DFT results

We ran HSE on Lu- and Ta-codoped o-Hf0.5Zr0.5O2 (Pca2₁), Lu at 3.12% and Ta at 3.12% of the cation sublattice (zero pressure, one Hf15Zr15LuTaO64 SQS) (remark: not checked against measurements) and found that its unit-cell edge length a is 5.259 Å, its b lattice parameter is 5.047 Å and its unit-cell edge c is 5.075 Å.
When tetrakis(dimethylamido)hafnium adsorbed on a full inhibitor layer of acetylacetone (enol) (bound by Hacac → C5H7O2* + ½ H2; 3.4 per nm²) on bare TiN(100) (1.78 nm² cell) is calculated with transition-state theory on r²SCAN+rVV10 (remark: not checked against measurements; its electronic state is in doubt; with estimated vibrations), the log10 k_des (k_des in s⁻¹) for desorption of the intact molecule at 150 °C is 12.0.
When the aqueous conversion of [Ru(C6H4O2)2(H2O)2]⁻ (octahedral, doublet, ligand bound by 4 phenolic O) to [Ru(C6H4O2)2]⁻ (square planar, quartet, ligand bound by 4 phenolic O) (balanced by liquid water; ligand, in any protonation state: catecholate) is calculated with PBE0-D3(BJ)/SMD//B3LYP-D4 with no outer waters (remark: not checked against measurements), the standard Gibbs energy change at 25 °C is 9.1 kJ/mol.
We ran B2GP-PLYP-D3(BJ)//ωB97X-D3(BJ) on gaseous Nb(NtBu) (name: (tert-butylimido)niobium) (remark: the doublet is spin-contaminated, so the true gap may differ much) and found that its ΔE_elec (doublet − quartet) is 0.14 eV.
We ran LAK on r²SCAN geometries on a Ga atom (bonded to 4 O; 3.97 Å from the defect) at interstitial H (charge +1; as a hydroxyl; nearest metals Ga at 2.3 Å, Ga at 2.3 Å, Ga at 2.5 Å, Ga at 2.9 Å and In at 3.2 Å) in In-Ga-O in the amorphous phase (In:Ga at. ratio 1:1) (remark: such values missed their lab check; a learned potential made the glass; the sign means little, as η is near 1) and found that its C_Q(⁷¹Ga) is 12.0 MHz.
When B2 ScZn (Pm-3m) is calculated with rev-vdW-DF2 (remark: not checked against measurements), the enthalpy of formation at 298 K (harmonic approximation) is -0.401 eV/atom.
We ran DD-r²SCAN on a platinum substitutional on gallium in monoclinic gallium oxide (gallium site having 6 oxygen neighbours, mean distance 2.00 Å, excess of spin-up over spin-down worth 1 μB at charge 0 and 0 μB at charge -1) and found that its mass-weighted atomic displacement between the relaxed 0 and -1 charge states is 2.92 amu^½ Å and its maximum atomic displacement between charge states 0 and -1 is 0.45 Å.
We ran transition-state theory on optB88-vdW//r²SCAN+rVV10 on the reaction N-H* + Mo(NMe2)4 → N-Mo(NMe2)3* + HNMe2 (Mo(NMe2)4 = tetrakis(dimethylamido)molybdenum) at a full inhibitor layer of acetylacetone (enol) (bound by Hacac + NH2* → C5H7O2* + NH3; 3.4 per nm²), less one molecule per cell, on amorphous Si3N4 with surface densities of 4.3 NH2 and 4.3 NH per nm² (cell footprint 1.16 nm², gas pressure set to 10 Pa) (remark: not checked against measurements; its edge-sharing tetrahedra may be unusually reactive; its electronic state is in doubt; one patch of a glass that a learned potential made; the slab has a lower form; with estimated vibrations) and found that its decadic logarithm of the reverse reaction rate constant, k in s⁻¹, at 250 °C is 3.1.
When NH2(a) → NH(a) + H(a) on the Si-terminated (111) face of TiSi2, Strukturbericht C54 is calculated with RPBE//rev-vdW-DF2 (remark: not checked against measurements), the ΔEr (each adsorbed species calculated separately) is 0.22 eV.
We ran r²SCAN with HSE06 band edges on a bismuth substitutional on gallium in zinc-blende gallium arsenide (F-43m) (chemical potentials referenced to the elemental phases) (remark: not checked against measurements) and found that its formation energy with the Fermi level at midgap is 2.57 eV and its lowest-formation-energy charge state at midgap is 1 e.
We ran optB88-vdW//rev-vdW-DF2 on MoOF4(ads) on Mo(111) (remark: the same calculation in rev-vdW-DF2 missed its lab check; some starts fell apart, so it may be short-lived) and found that its adsorption energy E_ads (negative = bound) is -4.71 eV and its formation energy relative to Mo(s), HF(g), H2O(g) and H2(g) is -6.36 eV.
When an O atom (bonded to 2 In and 1 Zn; to 3 In without the defect; 3.43 Å from the defect) at an O vacancy holding two H (charge 0; as two H on metals; the missing O was bonded to 1 In, 1 Ga and 1 Zn; nearest metals Ga at 1.8 Å, Zn at 2.2 Å, In at 2.3 Å, Zn at 2.8 Å and Ga at 3.6 Å) in non-crystalline InGaZnO4 is calculated with r²SCAN (remark: such values missed their lab check; a learned potential made the glass; includes a lasting rearrangement of the glass), the nuclear quadrupole coupling constant C_Q of ¹⁷O is 5.56 MHz and the asymmetry parameter η of the electric field gradient tensor is 0.25.
When a Zn atom (bonded to 4 O; 2.48 Å from the defect) at an O vacancy (charge 0; the missing O was bonded to 1 Ga and 3 Zn; nearest metals Zn at 1.5 Å, Ga at 1.7 Å, Zn at 1.8 Å, Zn at 2.5 Å and Ga at 3.3 Å) in amorphous Ga-Zn oxide (Ga:Zn = 1:1) is calculated with r²SCAN (remark: such values missed their lab check; a learned potential made the glass), the ⁶⁷Zn NQCC (C_Q) is 28.3 MHz and the asymmetry parameter η of the electric field gradient tensor is 0.64.
We ran r²SCAN+rVV10//rev-vdW-DF2 on an adlayer of OH on Si/Ti-terminated Ti5Si3(0001) (1.44 nm² cell) (remark: not checked against measurements; run without spin, with rev-vdW-DF2's change with spin added; the program warned about an electronic state) and found that its integral formation energy per adsorbate at 0.7 nm⁻², H2O(g)/H2(g) references is -2.50 eV and its integral formation energy per adsorbate at 2.8 nm⁻², H2O(g)/H2(g) references is -2.18 eV.
When hafnium digermanide (HfGe2) (Cmcm) (relaxed using the r2SCAN functional, c the shortest axis and b the longest) is calculated with LAK + Boltzmann transport with a constant mean free path (remark: not checked against measurements), the Δρ⊥/ρ0 (orbital, averaged over three axes, Bλ = 100 T·nm) is 3.0 %, the Δρ⊥/ρ0 (orbital, averaged over three axes, Bλ = 1000 T·nm) is 71 %, the longitudinal orbital magnetoresistance Δρ/ρ at Bℓ = 100 T nm, averaged over three axes is 2.0 % and the longitudinal orbital magnetoresistance Δρ/ρ at Bℓ = 1000 T nm, averaged over three axes is 37 %.
When Si-N bond breaking by H2O, with assistance from H3PO4, in the water-solvated Si(CH2SiH3)(OH)2-NHSiH3 cluster model of SiCN (plus 3 explicit H2O, etchant conc. 1 M, proceeding associatively) is calculated with ωB97M-V/SMD//B3LYP-D4 (remark: this method missed its lab check; ωB97M-V's Si-N barriers are far below those from measured etch rates), the Gibbs free energy barrier at 25 °C (largest rise from the reactants or any preceding minimum) is 41.8 kJ/mol, the log10(k_Eyring/s⁻¹) per bond at 25 °C with 1 mol/L etchant is 5.5 and the log10 k_Eyring (second order, per bond, k in L mol⁻¹ s⁻¹, dilute limit, 25 °C) is 5.5.
We ran PBE0-D3(BJ)/SMD//B3LYP-D4 on the aqueous cleavage of the Si-O bond of SiF2-O in the ring SiF2O(SiH2O)4 (a cluster model of SiO2) by water (helped by H3PO4) (3 further explicit waters, etchant at 1 mol/L, associative path) (remark: this method missed its lab check) and found that its complexation free energy at 25 °C (reactant complex minus separated reactants) is 23.5 kJ/mol, its ΔG_TS1 referenced to the separate reactants (Si–O bond making and H transfer, T = 25 °C) is 49.6 kJ/mol, its ΔG for forming the first intermediate, an adduct, from the separate reactants at 25 °C is 44.3 kJ/mol, its Gibbs free energy change from the separated reactants to the second intermediate, an adduct, at 25 °C is 42.0 kJ/mol, its relative Gibbs energy of TS3 (Si-O scission, 25 °C, separated reactants = 0) is 57.6 kJ/mol and its Gibbs energy ΔG of the post-reactive complex relative to the reactants at infinite separation (25 °C) is 15.8 kJ/mol.
We ran PBEsol (partly with r²SCAN force constants) + T-matrix and Boltzmann transport on a silver substitutional on indium in cubic indium oxide (1 × 10²⁰ cm⁻³ neutral defects on C2 indium sites) (remark: the same calculation in r2SCAN missed its lab check; the change in the bonds probably reaches beyond the atoms calculated) and found that its lattice thermal conductivity κL at 300 K for a boundary mean free path of 20 nm is 3.47 W/mK, its lattice thermal conductivity κL at 300 K for a boundary mean free path of 100 nm is 5.78 W/mK and its lattice thermal conductivity κL at 300 K for a boundary mean free path of 1000 nm is 9.71 W/mK.
We ran r²SCAN+rVV10//rev-vdW-DF2 on the reaction WCp2* → W(cyclo[CCHCHCHCH])(Cp)* + H* on W(110) (remark: the same calculation in rev-vdW-DF2 missed its lab check) and found that its activation energy (Ea) relative to the adsorbed reactant state is 0.35 eV.
We ran r²SCAN+rVV10 on polar orthorhombic (Pca21) ZrO2 with Sc on 6.25% of the cation sites and compensating vacancies on 1.56% of the O sites ((111) epitaxial film, -3% biaxial strain, alloy modeled by one Zr30Sc2O63 SQS, polarization reversal of 32 formula units along the lowest path found without constraints) (remark: not checked against measurements; the path passes a structure below both polar states) and found that its activation barrier for ferroelectric switching is 7.2 meV per formula unit.
When the gas-phase reaction Ti(NHtBu)(OMe)3 → Ti(NH2)(OMe)3 + Me2C=CH2 is calculated with ωB97M-V//PBE0-D3(BJ) (remark: not checked against measurements), the ΔH‡ (298 K), one step is 289.8 kJ/mol, the Gibbs free energy of activation at 298 K and 1 bar (one step) is 288 kJ/mol, the Gibbs free energy of activation at 500 K and 1 bar (one step) is 287 kJ/mol and the Gibbs free energy of activation at 700 K and 1 bar (one step) is 287 kJ/mol.
We ran r²SCAN-D4/SMD//B3LYP-D4 on the aqueous cleavage of the W-O bond of WO2(OH)-OWO2OH (a cluster model of WO3) by HF2⁻ with NH4⁺ (3 further explicit waters, etchant at 1 mol/L, its parts already together, a path on which the metal first binds the new group) (remark: this method missed its lab check; the change with temperature is unreliable; the metal has fewer neighbors than in many solids, so may react far more easily than its film; the metal may hold too few waters; ωB97M-V's barriers on metals are below measured ones; forms with a further bridge, which can be much lower, were left out) and found that its log10 of the reaction rate per bond in 1/s from the Eyring equation at 80 °C with the preassociated etchant complex at 1 M is 5.6.
When the band of the symmetric C-H stretch of CH3 bonded to C (mixed with the antisymmetric C-H stretch of CH3 bonded to N; one mode per cell) at the reacting site after the step O-H* + O-Hf(NEtMe)3* → (O)2Hf(NEtMe)2* + HNEtMe (earlier: Hf(NEtMe)4 binds at O-H and loses NEtMe as HNEtMe) on amorphous SiO2 with 4.1 OH/nm² (1.5 nm² surface cell) is calculated with rev-vdW-DF2 (remark: not checked against measurements; one small patch, and a learned potential made the glass; the product may have lower forms), the IR intensity per cell with the field normal to the surface is 2.8 km/mol.
We ran LAK on r²SCAN geometries on an H atom (neighbours Ga at 1.81 Å (which has 5 O), In at 1.83 Å (4 O); nearest O at 2.46 and 2.52 Å) at interstitial H (charge -1; as H on metal; nearest metals Ga at 1.8 Å, In at 1.8 Å, In at 2.9 Å, Ga at 3.0 Å and Ga at 3.3 Å) in amorphous In-Ga oxide (In:Ga = 2:1) (remark: such values missed their lab check, which had only other elements; a learned potential made the glass; usually not the lowest form at this charge) and found that its C_Q(²H) is 0.070 MHz and its asymmetry parameter η of the electric field gradient tensor is 0.15.
We ran binary-encounter-Bethe (BEB) theory on Hartree-Fock orbitals with an ωB97M-V threshold on gaseous AlMe(OSiMe3) (name: methyl(trimethylsiloxo)aluminium) (remark: not checked against measurements) and found that its kiz (Maxwellian, Te = 2 eV) is 8.2e-16 m³/s, its kiz (Maxwellian, Te = 3 eV) is 4.9e-15 m³/s, its kiz (Maxwellian, Te = 5 eV) is 2.7e-14 m³/s and its kiz (Maxwellian, Te = 10 eV) is 1.4e-13 m³/s.
We ran r²SCAN+rVV10//rev-vdW-DF2 on CHNH2* dissociation to CNH2* + H* on Si-terminated IrSi(011) (cell axes ordered b < a < c) (remark: the same calculation in rev-vdW-DF2 missed its lab check) and found that its activation energy (Ea) relative to the adsorbed reactant state is 1.39 eV.
When bis(ethylcyclopentadienyl)ruthenium adsorbed on a full inhibitor layer of pentanenitrile (bound by BuCN → C5H8N* + ½ H2; 2.5 per nm²) on Ru (0001), bare (surface cell area 1.57 nm²) is calculated with transition-state theory on optB88-vdW//r²SCAN+rVV10 (remark: not checked against measurements; with estimated vibrations), the Arrhenius activation energy for molecular desorption (250 °C) is 0.95 eV, the log10 k_des (k_des in s⁻¹) for desorption of the intact molecule at 150 °C is 6.9, the log10 k_des (k_des in s⁻¹) for desorption of the intact molecule at 250 °C is 9.1 and the log10 k_des (k_des in s⁻¹) for desorption of the intact molecule at 350 °C is 10.5.
We ran HSE06-D3(BJ)//r²SCAN+rVV10 with a CCSD(T) cluster correction on the etch step (*Ge)3GeCl + H2O(g) → (*Ge)3Ge(OH) + HCl(g) (H2O replacing Cl) on Ge(111), with one Cl on each top Ge atom (1.25 nm² cell) (remark: not checked against measurements) and found that its energy of adsorption before reaction (negative = favourable) is -0.11 eV, its relative energy of the separated products (separated reactants = 0) is 0.54 eV, its energy change on forming the adsorbed products from the separated reactants is 0.30 eV and its energy required to desorb the volatile reaction product is 0.24 eV.
We ran HSE on Ge1 Hf1 Os1 (P-62m) (cell and coordinates from the r²SCAN meta-GGA) and found that its ballistic conductance per unit area across the (0001) plane is 0.746 ×10¹⁵ S/m², its ballistic conductance per unit area across the (10-10) plane is 0.211 ×10¹⁵ S/m², its ballistic conductance per unit area across the (11-20) plane is 0.210 ×10¹⁵ S/m² and its ballistic conductance per unit area across the (10-11) plane is 0.647 ×10¹⁵ S/m².
When the addition reaction WO2Cl2 + H2 → W(OH)2Cl2 in the gas phase is calculated with transition-state theory with Eckart tunneling on PW6B95-D3(BJ)//ωB97X-D3(BJ) (remark: not checked against measurements; needs a change of spin, so may be far slower; may be far slower at low pressure; a path in another spin may be far faster; strong spin-orbit coupling is left out), the log₁₀ k∞ at 100 °C (singlet PES, k∞ in cm³ molec⁻¹ s⁻¹) is -44.6, the log₁₀ k∞ at 200 °C (singlet PES, k∞ in cm³ molec⁻¹ s⁻¹) is -38.7, the log₁₀ k∞ at 300 °C (singlet PES, k∞ in cm³ molec⁻¹ s⁻¹) is -34.4 and the log₁₀ k∞ at 400 °C (singlet PES, k∞ in cm³ molec⁻¹ s⁻¹) is -31.2.
We ran DFT-LDA on the P21/c phase of Hf0.5Zr0.5O2 (-1% biaxial strain relative to the polar phase's (101) plane, lowest-energy orientation for this phase, one Hf16Zr16O64 SQS cell) (remark: not checked against measurements; the monoclinic phase is strongly distorted) and found that its mean static dielectric constant at fixed strain is 30.2, its static permittivity normal to the film (at fixed strain, with its long axis at about 45° to the film's normal, its twofold axis in the film's plane and the normal within its acute angle) is 25.8, its direction-averaged optical permittivity is 5.13, its minimum principal static dielectric constant (clamped, constant strain) is 16.7, its second-largest principal static permittivity at constant strain is 25.0 and its highest principal static k value at fixed strain is 48.9.
We ran detailed balance with unit sticking on rev-vdW-DF2 on Al(CH3)2Cp adsorbed on Al-terminated RuAl(100) (remark: this method missed its lab check on binding energies) and found that its base-10 logarithm of the desorption rate constant in s⁻¹ at 200 °C is 2.5, its base-10 logarithm of the desorption rate constant in s⁻¹ at 300 °C is 5.5 and its base-10 logarithm of the desorption rate constant in s⁻¹ at 400 °C is 7.5.